Simulation summary

According to r2SCAN-D4/SMD//B3LYP-D4, Ge-O bond cleavage in Ge(OH)3-OH by HF2⁻ in aqueous solution (with 3 extra explicit water molecules and 1 M etchant, via an associative route) (remark: this method missed its lab check; the change with temperature is unreliable) has a log10 of the Eyring rate constant per bond (s⁻¹) at 80 °C and 1 M etchant of 7.9.

According to LC-ωPBE-D3(BJ)/SMD//B3LYP-D4, the aqueous Si-N bond-breaking etch reaction between two HF molecules and the SiF3-NHSiH3 cluster model of SiN_x (3 more waters included explicitly, 1 mol dm⁻³ etchant with its components already associated, proceeds associatively) (remark: this method missed its lab check; the change with temperature is unreliable; rough, as its top isn't a saddle; ωB97M-V's Si-N barriers are far below those from measured etch rates) has a log10 of the pseudo-first-order Eyring rate constant per bond in s⁻¹ at 80 °C and 1 mol/L preassociated etchant of 6.5.

According to ωB97M-V/C-PCM//B3LYP-D4, the aqueous cleavage of the Si-N bond of Si(NH2)2(OH)-NHSiH3 (a cluster model of silicon nitride) by HF with H3O⁺ (3 further explicit waters, etchant at 1 mol/L, its parts already together, associative path) (remark: this method missed its lab check; the change with temperature is unreliable; probably overstates the barrier, as another protonated group would leave first; ωB97M-V's Si-N barriers are far below those from measured etch rates) has a log10 of the pseudo-first-order Eyring rate constant per bond in s⁻¹ at 80 °C and 1 mol/L preassociated etchant of 6.6.

At the LC-ωPBE-D3(BJ)/SMD//B3LYP-D4 level, the aqueous GeH3-SiH3 + OH⁻ reaction (Ge–Si cleavage, SiGe cluster model) (3 extra explicit H2O, [etchant] = 1 M, direct route, no adduct) (remark: this method missed its lab check; the change with temperature is unreliable; ωB97M-V's barriers for Ge and SiGe are far above those from measured etch rates) shows a log10 of the Eyring rate constant per bond (s⁻¹) at 80 °C and 1 M etchant of -7.3.

According to PBE0-D3(BJ)/SMD//B3LYP-D4, the aqueous cleavage of the Si-O bond of Si(CH=CH2)(OH)2-OSiH3 (a cluster model of a low-k film or a silane's monolayer) by HF with H3O⁺ (3 further explicit waters, etchant at 1 mol/L, its parts already together, associative path) (remark: this method missed its lab check; the change with temperature is unreliable) has a log10 of the pseudo-first-order Eyring rate constant per bond in s⁻¹ at 80 °C and 1 mol/L preassociated etchant of 1.3.

According to PBE0-D3(BJ)/SMD//B3LYP-D4, the aqueous cleavage of the Ta-N bond of TaO(OH)2-NHTaO(OH)2 (a cluster model of the oxidised surface of a nitride of Ta) by water (3 further explicit waters, in pure water, hydrolysis) (remark: this method missed its lab check; the change with temperature is unreliable; the metal has fewer neighbors than in many solids, so may react far more easily than its film; the metal may hold too few waters; ωB97M-V's barriers on metals are below measured ones; forms with a further bridge, which can be much lower, were left out) has a lg(k/s⁻¹) per bond from Eyring theory in pure H2O at 80 °C of 6.8 and a lg(k/s⁻¹) per bond from Eyring theory in pure H2O at 160 °C of 8.0.

According to PBE0-D3(BJ)/SMD//B3LYP-D4, the aqueous oxidation of the Ge-Ge bond of GeH3-GeH3 (a cluster model of germanium) by HO2⁻ (concerted oxidation with 3 additional explicit waters, etchant concentration 1 mol L⁻¹) (remark: this method missed its lab check; the change with temperature is unreliable; ωB97M-V's barriers for Ge and SiGe are far above those from measured etch rates) has a log10 of the Eyring rate constant per bond (s⁻¹) at 80 °C and 1 M etchant of -4.8.

According to r2SCAN-D4/SMD//B3LYP-D4, the SiON wet-etch step in which OH⁻ cleaves the Si-O bond of the model cluster SiF3-OSi(NH2)3 in water (with 3 extra explicit water molecules and 1 M etchant, via an associative route) (remark: this method missed its lab check; the change with temperature is unreliable) has a log10 of the Eyring rate constant per bond (s⁻¹) at 80 °C and 1 M etchant of 5.0.

According to LC-ωPBE-D3(BJ)/SMD//B3LYP-D4, Si–Cl bond cleavage by F⁻ in Si(SiH3)3–Cl (a cluster model of halogen-etched silicon) in aqueous solution (no further explicit waters, etchant at 1 mol/L, direct path with no adduct) (remark: this method missed its lab check; the change with temperature is unreliable; rough, as its top isn't a saddle; with so few waters the separated reactants lie too high, so the etchant seems too reactive) has a log10 of the Eyring rate constant per bond (s⁻¹) at 80 °C and 1 M etchant of 8.4.

According to ωB97M-V/C-PCM//B3LYP-D4, the aqueous-phase breaking of the Si-Cl bond of SiCl(OH)2-Cl by the F⁻ ion (with 3 extra explicit water molecules and 1 M etchant, via an associative route) (remark: this method missed its lab check; the change with temperature is unreliable) has a log10 of the Eyring rate constant per bond (s⁻¹) at 80 °C and 1 M etchant of 8.2.

At the PBE0-D3(BJ)/SMD//B3LYP-D4 level, the aqueous cleavage of the Si-O bond of Si(OSiH3)F2-OSiH3 (a cluster model of SiO2) by water (helped by H2SO4) (3 further explicit waters, etchant at 1 mol/L, its parts already together, associative path) (remark: this method missed its lab check; the change with temperature is unreliable) shows a log10 of the pseudo-first-order Eyring rate constant per bond in s⁻¹ at 80 °C and 1 mol/L preassociated etchant of 1.6 and a log10 of the pseudo-first-order Eyring rate constant per bond in s⁻¹ at 160 °C and 1 mol/L preassociated etchant of 1.8.

At the r2SCAN-D4/SMD//B3LYP-D4 level, the breaking of the Si-C bond in a cluster model of SiC or SiCO, Si(OH)F2-CH2SiH3, through acid hydrolysis with H3O⁺ in water (with 3 extra explicit water molecules and 1 M etchant, via an associative route) (remark: this method missed its lab check; the change with temperature is unreliable; probably too high, as the hydronium must stay beside the bond) shows a log10 of the Eyring rate constant per bond (s⁻¹) at 80 °C and 1 M etchant of -14.1 and a log10 of the Eyring rate constant per bond (s⁻¹) at 160 °C and 1 M etchant of -11.1.

At the ωB97M-V/C-PCM//B3LYP-D4 level, Si–C bond cleavage in the SiC or SiCO cluster model Si(OH)3-C(SiH3)3 by F⁻ in aqueous solution (with 3 extra explicit water molecules and 1 M etchant, via an associative route) (remark: this method missed its lab check; the change with temperature is unreliable) shows a log10 of the Eyring rate constant per bond (s⁻¹) at 80 °C and 1 M etchant of 1.5.

At the DLPNO-CCSD(T)/CBS//B3LYP-D4 plus ωB97M-V/SMD solvation level, the aqueous cleavage of the Si-Si bond of SiH2(OH)-SiH2CH3 (a cluster model of carbon-doped silicon) by OH⁻ (with 3 extra explicit water molecules and 1 M etchant, via an associative route) (remark: this method missed its lab check; the change with temperature is unreliable) shows a log10 of the Eyring rate constant per bond (s⁻¹) at 80 °C and 1 M etchant of 3.4.

According to LC-ωPBE-D3(BJ)/SMD//B3LYP-D4, the oxidation of the Ge–Ge bond in the germanium cluster model GeH(GeH3)2–GeH3 by HO2⁻ in aqueous solution (concerted oxidation with 3 additional explicit waters, etchant concentration 1 mol L⁻¹) (remark: this method missed its lab check; the change with temperature is unreliable; ωB97M-V's barriers for Ge and SiGe are far above those from measured etch rates) has a log10 of the Eyring rate constant per bond (s⁻¹) at 80 °C and 1 M etchant of -10.8.

According to ωB97M-V/C-PCM//B3LYP-D4, the aqueous oxidation of the Si-As bond of Si(OH)3-AsH2 (a cluster model of arsenic-doped silicon) by HO2⁻ (multistep oxidation in 1 M etchant with 3 extra explicit solvent waters) (remark: this method missed its lab check; the change with temperature is unreliable) has a log10 of the Eyring rate constant per bond (s⁻¹) at 80 °C and 1 M etchant of 6.6.

At the r2SCAN-D4/SMD//B3LYP-D4 level, the rupture of the Si–N linkage upon H2F3⁻ attack on Si(NH2)3–N(SiH3)2 (a molecular model of silicon nitride) in aqueous media (with 3 extra explicit water molecules and 1 M etchant, via an associative route) (remark: this method missed its lab check; the change with temperature is unreliable; probably overstates the barrier, as another protonated group would leave first; ωB97M-V's Si-N barriers are far below those from measured etch rates) shows a log10 of the Eyring rate constant per bond (s⁻¹) at 80 °C and 1 M etchant of 1.0.

At the ωB97M-V/C-PCM//B3LYP-D4 level, the aqueous cleavage of the Si-P bond of SiH2(OH)-PH2 (a cluster model of phosphorus-doped silicon) by water (associative reaction in pure water with 3 more waters included explicitly) (remark: this method missed its lab check; the change with temperature is unreliable) shows a lg(k/s⁻¹) per bond from Eyring theory in pure H2O at 80 °C of -4.2 and a lg(k/s⁻¹) per bond from Eyring theory in pure H2O at 160 °C of -2.4.

At the ωB97M-V/C-PCM//B3LYP-D4 level, the breaking of the Ge-H bond by aqueous HF2⁻ in germanium modeled as the cluster GeH(GeH3)2-H (3 extra explicit H2O, [etchant] = 1 M, direct route, no adduct) (remark: this method missed its lab check; the change with temperature is unreliable; ωB97M-V's barriers for Ge and SiGe are far above those from measured etch rates) shows a log10 of the Eyring rate constant per bond (s⁻¹) at 80 °C and 1 M etchant of -9.3.

At the r2SCAN-D4/SMD//B3LYP-D4 level, the reaction of water with Si(OH)3–CH(SiH3)2 (model compound for SiC or SiCO) that cleaves the Si–C linkage in aqueous solution (associative reaction in pure water with 3 more waters included explicitly) (remark: this method missed its lab check; the change with temperature is unreliable) shows a lg(k/s⁻¹) per bond from Eyring theory in pure H2O at 80 °C of -9.0 and a lg(k/s⁻¹) per bond from Eyring theory in pure H2O at 160 °C of -6.6.

According to PBE0-D3(BJ)/SMD//B3LYP-D4, the aqueous cleavage of the Si-H bond of Si(OSiH3)3-H (a cluster model of silicon's native oxide) by water (helped by H3PO4) (3 further explicit waters, etchant at 1 mol/L, associative path) (remark: this method missed its lab check; the change with temperature is unreliable) has a log10 of the Eyring rate constant per bond (s⁻¹) at 80 °C and 1 M etchant of -4.2 and a log10 of the Eyring rate constant per bond (s⁻¹) at 160 °C and 1 M etchant of -3.1.

At the PBE0-D3(BJ)/SMD//B3LYP-D4 level, the aqueous cleavage of the Si-O bond of Si(OCH2CH3)3-OCH2CH3 by acid hydrolysis with H3O⁺ (3 further explicit waters, etchant at 1 mol/L, associative path) (remark: this method missed its lab check; the change with temperature is unreliable; probably too high, as the hydronium must stay beside the bond) shows a log10 of the Eyring rate constant per bond (s⁻¹) at 80 °C and 1 M etchant of -1.5 and a log10 of the Eyring rate constant per bond (s⁻¹) at 160 °C and 1 M etchant of -0.7.

At the LC-ωPBE-D3(BJ)/SMD//B3LYP-D4 level, the aqueous cleavage of the Ti-N bond of Ti(OOH)(OH)2-NHTi(OH)3 (a cluster model of titanium nitride in peroxide) by H2O2 (keeping its O-O bond) (explicit solvation by 3 further H2O, 1 mol dm⁻³ etchant, mechanism in which the metal first coordinates the new ligand) (remark: this method missed its lab check; the change with temperature is unreliable; the metal has fewer neighbors than in many solids, so may react far more easily than its film; the metal may hold too few waters; ωB97M-V's barriers on metals are below measured ones; forms with a further bridge, which can be much lower, were left out) shows a log10 of the Eyring rate constant per bond (s⁻¹) at 80 °C and 1 M etchant of 2.4.

According to PBE0-D3(BJ)/SMD//B3LYP-D4, the aqueous cleavage of the Si-O bond of Si((CH2)3NH2)(OH)2-OSiH3 (a cluster model of a low-k film or a silane's monolayer) by water (3 further explicit waters, in pure water, associative path) (remark: this method missed its lab check; the change with temperature is unreliable) has a lg(k/s⁻¹) per bond from Eyring theory in pure H2O at 80 °C of 1.2 and a lg(k/s⁻¹) per bond from Eyring theory in pure H2O at 160 °C of 1.7.